Simulation summary

Within r2SCAN+rVV10, the etch step *TiF + HCl(g) → *TiF-Cl + H (on 1 O) (HCl splitting its H-Cl bond) on fluorinated anatase TiO$_{2}$(001) with 4.7 terminal F per nm² (surface area of 1.28 nm² per cell) (remark: not checked against measurements; a higher saddle may lie on the way; the saddle covers only a later part of the step) is found to have an activation barrier relative to the adsorbed state of 0.36 eV, a transition state energy with respect to the separated reactants of -0.12 eV and an overall activation barrier (maximum energy increase from any state to a subsequent one) of 0.36 eV.
The etch step (*O)3SiF + HF(g) + HF(g) → (*O)2SiF2 + *OH + HF(g) (HF breaking the Si-O back bond, with a second HF as the proton's relay) on amorphous SiO$_{2}$ slab with an areal density of 4.1 OH per nm² (site with one Si atom initially bonded to one F (1.59 Å) and three O (1.60, 1.62, 1.63 Å), 1.45 nm² surface cell) was studied in HSE06-D3(BJ)//r2SCAN+rVV10 (remark: r2SCAN+rVV10 missed its lab check on barriers; a higher saddle may lie on the way; one patch of a glass that a learned potential made; one site of one small amorphous model; the reference surface relaxed to a lower form; the surface is metastable, as it has a lower form), where its activation barrier relative to the adsorbed state equals 1.21 eV, its transition state energy with respect to the separated reactants equals 0.06 eV and its barrier for the reverse step, starting from the adsorbed products equals 1.49 eV.
Within RPBE//r2SCAN+rVV10, the etch step (*Si)Ge(OH)3 + H2O(g) + H2O(g) → *SiH + Ge(OH)4(g) + H2O(g) (H2O breaking the last Ge-Si back bond, with a second H2O as the proton's relay; once the site has reacted with 2 H2O) on H-covered Si$_{0.5}$Ge$_{0.5}$(100) surface (2×1, 1 H on each dimer atom) (scission of the 2.40 Å bond at the Ge with starting bonds Ge-O 1.78, 1.79, 1.80 Å and Ge-Si 2.40 Å, in-plane cell area 1.22 nm²) (remark: r2SCAN+rVV10 missed its lab check on barriers; one random arrangement of the alloy; the relay never takes the proton) is found to have an activation barrier relative to the adsorbed reactants of 2.13 eV and a TS energy relative to isolated reactants of 1.67 eV.
Within ωB97M-V//r2SCAN+rVV10, the ligand transfer F* + HBr → Br* + HF, which hands Br to a top In atom (originally bonded to 6 F) on (01-12) InF$_{3}$ (surface area of 1.17 nm² per cell) (remark: r2SCAN+rVV10 missed its lab check on barriers) is found to have an activation barrier relative to the adsorbed state of 0.17 eV, a transition state energy with respect to the separated reactants of -0.19 eV and a barrier for the reverse step, starting from the adsorbed products of 0.84 eV.